Simulation summary

- dissociation of adsorbed SiH2I2 into adsorbed SiHI2 and H on Co/Si-terminated CoSi(100) at a preadsorbed Si coverage of 13.7 nm⁻², slab cell with a surface area of 1.17 nm²: rev-vdW-DF2 (remark: not checked against measurements) ΔrE for separately adsorbed species -1.03 eV